DFT results

Formula & Symmetry & Case & Method & Remark & Result \\
\hline
gaseous Co(SiCl3)(CO)3⁻ & - & doublet, anion of: tricarbonyl(trichlorosilyl)cobalt & ωB97X-D3(BJ) & - & zero-point energy 0.834 eV \\
Si(111) surface with each topmost Si atom bonded to one H atom & - & etch step (*Si)Si(OH)3 + H2O2(g) → *Si(OH) + Si(OH)4(g) (H2O2 breaking the last Si-Si back bond; once the site has reacted with 2 H2O), 1.15 nm² cell & rev-vdW-DF2//r²SCAN+rVV10 & not checked against measurements; may include the relief of strain in an etched pit & reaction energy (from the separated reactants to the separated products) -4.86 eV \\
amorphous SiOCN with 11% H (modelled as Si40O40N18C10H14) & - & one CO2 molecule, at one cell's bottleneck, in a ring of 8 Si, 1 C, 2 N and 5 O atoms, centred 2.17 Å from the nearest atom of the undisturbed glass, closest contact C to H 2.35 Å & r²SCAN on r²SCAN+rVV10 geometries & not checked against measurements; the glass is a bond-switching model; for the intact gas, which may also react with the glass & barrier to permeation (highest point of the easiest path through the glass, relative to the free gas) 0.29 eV; barrier to diffusion (highest point of the easiest path through the glass, relative to the lowest site) 0.45 eV \\
gas-phase reaction TeH(SMe) → Te + MeSH & - & - & transition-state theory on CCSD(T)//PBE0-D3(BJ) & not checked against measurements; the products need a change of spin & log10 of the high-pressure rate constant in s⁻¹ (200 °C) -0.8; log10 of the high-pressure rate constant in s⁻¹ (300 °C) 1.6; log10 of the high-pressure rate constant in s⁻¹ (400 °C) 3.3 \\
gaseous Zn(OMe)2 & - & name: dimethoxozinc & binary-encounter-Bethe (BEB) theory on Hartree-Fock orbitals with an ωB97M-V threshold & not checked against measurements & total electron-impact ionization cross section at 10 eV 0.0214 Å²; total electron-impact ionization cross section at 12 eV 0.429 Å²; total electron-impact ionization cross section at 15 eV 1.36 Å²; total electron-impact ionization cross section at 20 eV 3.44 Å²; total electron-impact ionization cross section at 30 eV 6.91 Å²; total electron-impact ionization cross section at 50 eV 10.2 Å² \\
the gas-phase dissociative ionization e⁻ + GeCl4(NH3) → GeCl4 + NH3⁺ + 2 e⁻ & - & - & PBE0-D3(BJ)//ωB97X-D3(BJ) & not checked against measurements & thermochemical threshold energy at 0 K 10.18 eV \\
gaseous MoH(CO)5 & - & name: pentacarbonylhydridomolybdenum & ωB97X-D3(BJ) & - & Hirshfeld charge on the Mo atom 0.24 e; Hirshfeld charge on the H atom -0.10 e; least positive Hirshfeld charge on one carbonyl ligand -0.04 e; most positive Hirshfeld charge on one carbonyl ligand -0.02 e; Hirshfeld spin population on the Mo atom 0.58; Hirshfeld spin population on the H atom 0.06 \\
InGaZnO4 & P2/m & interstitial H next to interstitial O, Ga and Zn ordered in rows, charge 0, spin 1/2, about C1 symmetry, nucleus: O with 1 Ga at 1.82 Å and 2 Zn at 2.05 to 2.20 Å, with the most spin & hybrid DFT (HSE06) & this charge is never the stable one & principal ¹⁷O hyperfine value (smallest in size) 67.6 MHz; principal ¹⁷O hyperfine value (middle in size) 68.0 MHz; principal ¹⁷O hyperfine value (largest in size) -258 MHz; core-polarization part of the isotropic ¹⁷O hyperfine coupling 94.0 MHz \\
gaseous WOI2 & - & name: diiodooxotungsten & binary-encounter-Bethe (BEB) theory on Hartree-Fock orbitals with an ωB97M-V threshold & not checked against measurements; its ionization threshold is unsure; Hartree-Fock's electronic state may differ from DFT's & electron-impact ionization rate coefficient (Maxwellian electrons, kT = 2 eV) 5.9e-16 m³/s; electron-impact ionization rate coefficient (Maxwellian electrons, kT = 3 eV) 4.5e-15 m³/s; electron-impact ionization rate coefficient (Maxwellian electrons, kT = 5 eV) 2.7e-14 m³/s; electron-impact ionization rate coefficient (Maxwellian electrons, kT = 10 eV) 1.2e-13 m³/s \\
gas-phase ligand exchange Ru(C2H5)Cp(CO)2 + SiH3N(CH3)2 → Ru(N(CH3)2)Cp(CO)2 + SiH3CH2CH3 & - & - & ωB97M-V//ωB97X-D3(BJ) & not checked against measurements & reaction enthalpy at 298 K 71.1 kJ/mol; Gibbs energy of reaction at 100 °C and 1 bar 74.7 kJ/mol; Gibbs energy of reaction at 200 °C and 1 bar 75.6 kJ/mol; Gibbs energy of reaction at 300 °C and 1 bar 76.5 kJ/mol; Gibbs energy of reaction at 400 °C and 1 bar 77.3 kJ/mol \\
unsupported (001) nanosheet comprising 6 cationic layers of orthorhombic Pca21-Hf0.5Zr0.5O2 & - & polar axis c, Hf and Zr in alternate planes, at -1.5% biaxial strain, with 1 × (OH⁻ added on the positive face and H⁺ added on the negative face) per 26 Å² cell & LDA on r²SCAN+rVV10 geometries & not checked against measurements; sensitive to the arrangement of H & vacuum level at the polarization's positive face minus that at its negative face -0.42 eV \\
two-atom system of uncharged K and Ca in free space & - & lowest electronic state found & scalar-relativistic r²SCAN & - & energy of the next electron configuration found above the lowest (1.5 Å apart) 0.22 eV; energy of the next electron configuration found above the lowest (1.6 Å apart) 0.22 eV; energy of the next electron configuration found above the lowest (1.8 Å apart) 0.18 eV; energy of the next electron configuration found above the lowest (2 Å apart) 0.39 eV; energy of the next electron configuration found above the lowest (2.2 Å apart) 0.50 eV; energy of the next electron configuration found above the lowest (2.4 Å apart) 0.51 eV \\
NH2* + O* -> NH* + OH* step on the Al-terminated θ-CuAl2(001) slab & - & - & RPBE//rev-vdW-DF2 & the saddle has no imaginary mode on a rigid slab & activation barrier from the separately adsorbed reactants 1.25 eV \\
IrO2 & P4_2/mnm & H in an interstitial position, under 1 bar of H2, if no compound forms & RPBE on rescaled r²SCAN geometries & not checked against measurements & log10 of the solubility in H atoms per host atom (100 °C) -8.9; log10 of the solubility in H atoms per host atom (400 °C) -6.5; log10 of the solubility in H atoms per host atom (800 °C) -5.4 \\
two-atom system of uncharged He and Si in free space & - & lowest electronic state found, spin-unrestricted & scalar-relativistic r²SCAN & - & net number of unpaired spins (2 Å apart) 2; net number of unpaired spins (2.2 Å apart) 2; net number of unpaired spins (2.4 Å apart) 2; net number of unpaired spins (2.6 Å apart) 2 \\
F-precovered Mo(110) (10.7 F per nm²) with adsorbed NH2 & - & 1.12 nm² cell & RPBE//rev-vdW-DF2 & the same calculation in rev-vdW-DF2 missed its lab check on clean surfaces; the layer has a lower arrangement that the search missed & formation energy (against NH3(g) and H2(g)) -0.56 eV; change in adsorption energy from the clean surface (positive if weaker) 0.18 eV \\
beta-Si3N4 & - & Si self-interstitial, charge +2 & DFT (r2SCAN) & such values missed their lab check & initial-state N 1s binding-energy shift from the perfect crystal (mean over 2 atoms 2.1 Å from the defect's centre) 2.48 eV; initial-state N 1s binding-energy shift from the perfect crystal (one atom 2.5 Å from the defect's centre, the lower in value of 2 sorts there) 1.57 eV; initial-state N 1s binding-energy shift from the perfect crystal (one atom 2.5 Å from the defect's centre, the higher in value of 2 sorts there) 1.65 eV; initial-state N 1s binding-energy shift from the perfect crystal (one atom 2.8 Å from the defect's centre) 1.03 eV; initial-state N 1s binding-energy shift from the perfect crystal (one atom 2.9 Å from the defect's centre) 1.08 eV; initial-state N 1s binding-energy shift from the perfect crystal (one atom 3.0 Å from the defect's centre) 1.33 eV \\
O_i in a-Ga-Zn-O (Ga:Zn = 5:1) & - & at a site where it rests at charge 0 as a peroxide ion, with O bonded to Zn at 2.05 Å, Ga at 2.11 Å, Ga at 2.34 Å, and O bonded to Ga at 1.83 Å & HISS & a learned potential made the glass; not checked against measurements, and a related check on crystals missed; a single hole may be bound too weakly; one site in one model & transition level below conduction band (0/-1) 1.63 eV; transition level below conduction band (-1/-2) 2.43 eV; transition level above valence band (0/-1) 2.81 eV; transition level above valence band (-1/-2) 2.02 eV \\
amorphous InZnO_x (In/Zn = 2/1) & - & O atom (bonded to 3 In; to 4 In without the defect; 2.43 Å from the defect) at an O vacancy (charge +2; the missing O was bonded to 3 In; nearest metals In at 2.2 Å, In at 2.2 Å, In at 2.8 Å, In at 3.3 Å and In at 3.6 Å) & DFT (r2SCAN) & not checked against measurements; a learned potential made the glass; includes a lasting rearrangement of the glass; without the cell's charged background, about 0.2 eV higher per unit of positive charge; with the core hole its sign may differ & initial-state O 1s binding-energy shift (relative to its element's mean in the defect-free film) 0.01 eV; initial-state O 1s binding-energy shift (relative to the same atom without the defect) -0.26 eV \\
gaseous Mo(O)EtCl⁻ & - & doublet, rearranged, anion of: chloro(ethyl)oxomolybdenum & ωB97X-D3(BJ) & - & zero-point energy 1.735 eV \\
4H-SiC & P63mc & O on C's site next to a vacancy of C, 4H polytype, charge +1, spin 1/2, on the hexagonal site of C and the quasi-cubic site of C, about Cs symmetry, nucleus: C with 4 Si at 1.86 to 1.90 Å, 1.89 Å from the atom with the most spin, mean of 2 alike & r²SCAN on HSE06 geometries & - & net spin on the atom (in its Voronoi cell) 0.017 electrons \\
otherwise H-terminated InN(0001) & - & reaction Al(CH3)3(g) + NH2* → NH(Al(CH3)2)* + CH4(g) (exchange with a surface group; the two bonds swap partners) at a surface In atom, H on three top atoms in four, a neighbouring In bears H, 1.30 nm² cell & r²SCAN+rVV10 & other bonds change too; the surface rearranged as it relaxed & Bader charge of the reacting N atom at the transition state -1.58 e; Bader charge of the reacting H atom at the transition state 0.33 e; Bader charge of the reacting Al atom at the transition state 2.42 e; Bader charge of the reacting C atom at the transition state -0.58 e \\
near-interface Si dangling bond with three O back-bonds at SiO2/Si-strained Si0.75Ge0.25(001) & - & 3.6 Å into the amorphous SiO2 from interface 2, total charge 0, reaction: Si• + HCl → Si-Cl + H & LC-ωPBE & one path at one site in one model; the released atom ends up bonded, not free; an end point may not be fully relaxed; not checked against measurements & energy of the initial state relative to the neutral dangling bond alone and HCl in the gas 0.09 eV; energy of the transition state relative to the neutral dangling bond alone and HCl in the gas 0.50 eV; energy of the final state relative to the neutral dangling bond alone and HCl in the gas -1.30 eV; reaction energy from separated reactants to separated products -0.38 eV \\
the gas-phase ligand exchange NbCl5 + AlH(CH3)2 → NbHCl4 + Al(CH3)2Cl & - & - & transition-state theory with Eckart tunneling on ωB97M-V//ωB97X-D3(BJ) & not checked against measurements; in ωB97M-V at 300 °C it's limited by collisions, so only an upper bound; overstated, as the saddle lies below the reactants & log10 of the reaction probability per collision (100 °C, high-pressure limit) 0.0; log10 of the reaction probability per collision (200 °C, high-pressure limit) 0.0; log10 of the reaction probability per collision (300 °C, high-pressure limit) 0.0; log10 of the reaction probability per collision (400 °C, high-pressure limit) 0.0 \\
zinc blende Ga0.75Sc0.25N with La on 12.5% of the cation sites & - & stress-free, one quasi-random Ga30Sc12La6N48 cell & r²SCAN+rVV10 & not checked against measurements & lattice constant a 4.708 Å \\
amorphous GaZnO_x (Ga/Zn = 2/1) & - & O atom (bonded to 3 Ga at 1.84 to 1.99 Å), defect-free, quenched sample 1 & r²SCAN with semicore states & such values missed their lab check; a learned potential made the glass & quadrupole coupling C_Q of ¹⁷O 6.74 MHz \\
gaseous InCl(NEtMe) & - & name: chloro(ethylmethylamido)indium & B2GP-PLYP-D3(BJ)//ωB97X-D3(BJ) & not checked against measurements & vertical ionization energy 8.44 eV; vertical electron affinity 1.42 eV; adiabatic electron affinity 2.49 eV; anion vertical detachment energy 3.07 eV \\
amorphous SiO2 with 4.1 OH per 100 Å² of surface & - & triethylaluminium adsorbed on a full inhibitor layer of (dimethylamino)trimethylsilane (bound by SiMe3(NMe2) + H* → SiC3H9* + C2H7N; 2.8 per nm²), 1.45 nm² cell & transition-state theory on optB88-vdW//r²SCAN+rVV10 & not checked against measurements; one patch of a glass that a learned potential made; the slab has a lower form; with estimated vibrations & Arrhenius activation energy of molecular desorption (250 °C) 0.76 eV; log10 of the rate constant of molecular desorption in s⁻¹ (150 °C) 8.4; log10 of the rate constant of molecular desorption in s⁻¹ (250 °C) 10.2; log10 of the rate constant of molecular desorption in s⁻¹ (350 °C) 11.4 \\
C & Fd-3m & Ga on a lattice site, charge -1, no free-carrier scattering & r²SCAN + T-matrix and Boltzmann transport & this method missed its lab check on dopants that give free carriers; rough, as it's largely extrapolated to long waves & lattice thermal conductivity at 300 K (1e21 defects/cm³) 170 W/(m K) \\
the first transition state in the aqueous cleavage of the Si-N bond of Si(OSiH3)(NH2)2-NHSiH3 (a cluster model of silicon oxynitride) by HF with H3O⁺ & - & 3 further explicit waters, etchant at 1 mol/L, its parts already together, associative path; at this point: Si-F forms and H transfer & B3LYP-D4/C-PCM & - & Si-N distance (bond to the leaving group) 1.695 Å; magnitude of the imaginary frequency 142 cm-1; Si-F distance (forming bond) 2.418 Å; angle between the forming bond and the bond to the leaving group 80 degrees \\
Pd2Si & P-62m & free-standing (10-10) slab, 0.56 nm thick,, 7 atomic layers, both faces Pd-terminated and cut 0.34 Å above the next Si layer, 300 K, current along [1-210] & PBEsol + non-self-consistent spin-orbit coupling on rescaled r²SCAN geometries & not checked against measurements & ballistic conductance per width 2.56 G₀/nm; ballistic conductance per cross-sectional area 0.356 ×10¹⁵ S/m²; ratio to the bulk's ballistic conductance per area 1.02; ratio to the bulk's conductivity (at the same constant relaxation time) 0.678 \\
Zr(NH2)3 + Cl⁻ channel of DEA to gaseous ZrCl(NH2)3 & - & - & ωB97M-V//ωB97X-D3(BJ) & not checked against measurements & thermochemical threshold energy at 0 K 1.67 eV \\